Ru on Zr's site in ZrO2 [P42/nmc] was studied in r2SCAN (remark: the spin is unsure), where its m_loc(Ru), q = +2, PAW-sphere projection equals 1.28 μB, its m_loc(Ru), q = +1, PAW-sphere projection equals 2.16 μB and its m_loc(Ru), q = -1, PAW-sphere projection equals 0.85 μB.